{"formula": "TiAl (titanium aluminide)", "sg": "No. 123", "case": "hydrogen diffusing interstitially, at the top of the highest barrier on the 3D diffusion pathway, 2 Al and 1 Ti neighboring H", "xc": "DFT-r2SCAN", "remark": "run without spin, though r2SCAN would give the crystal moments", "q_Bader(H) [e]": -1.05, "H Bader volume [Å3]": 7.1}
{"formula": "InN (indium nitride)", "sg": "No. 186", "case": "interstitial H at the I2 stacking fault on (0001), charge state +1", "xc": "DFT-r2SCAN", "Bader charge of H at the lowest-energy site in the fault [e]": 0.23, "d_min(H–X) at the minimum-energy site in the fault, X = any neighbouring atom [angstrom]": 1.017, "hydrogen Bader net charge away from the fault (bulk-like site) [e]": 0.23, "shortest bond length of H in the bulk-like region away from the fault [angstrom]": 1.017}
{"formula": "TiSi2 (titanium disilicide)", "sg": "No. 63", "case": "hydrogen diffusing interstitially, H in 2-fold Si coordination at the rate-determining saddle point for three-dimensional diffusion", "xc": "DFT-r2SCAN", "q_Bader(H) [e]": -0.79, "H Bader volume [Å3]": 5.2}
{"formula": "one hydrogen atom at an oxygen vacancy site in a-InGaZnO4 (cooling rate of 270 K/ps)", "case": "charge state 0, H bonded to two Zn atoms (1.63 and 1.68 Å), closest O 2.56 Å away from H", "xc": "DFT-r2SCAN", "remark": "a learned potential made the glass", "Q_B(H) [e]": -0.44}
{"formula": "an O vacancy holding one H in amorphous In-Ga-Zn oxide (In:Ga:Zn = 2:1:3)", "case": "charge 0, with H bonded to In at 1.93 Å, In at 2.00 Å, and 2.54 Å from the nearest O", "xc": "DFT-r2SCAN", "remark": "a learned potential made the glass", "Q_B(H) [e]": -0.48}
{"formula": "Zr", "sg": "P63/mmc", "case": "interstitial H, most stable site without zero-point energy, H next to 4 Zr", "xc": "DFT-r2SCAN", "q_Bader(H) [e]": -0.90, "H Bader volume [Å3]": 6.6}
{"formula": "ZnTe", "sg": "F-43m", "case": "interstitial H at the coherent twin boundary on (111), a rotation twin, charge +1", "xc": "DFT-r2SCAN", "Bader charge of H at the lowest-energy site in the fault [e]": -0.24, "d_min(H–X) at the minimum-energy site in the fault, X = any neighbouring atom [angstrom]": 1.687, "hydrogen Bader net charge away from the fault (bulk-like site) [e]": -0.24, "shortest bond length of H in the bulk-like region away from the fault [angstrom]": 1.685}
{"formula": "Ta2N (ditantalum nitride)", "sg": "No. 162", "case": "H trapped at a vacancy of N, energetically most favorable N site, H adjacent to 6 Ta", "xc": "DFT-r2SCAN", "q_Bader(H) [e]": -0.69, "H Bader volume [Å3]": 4.6}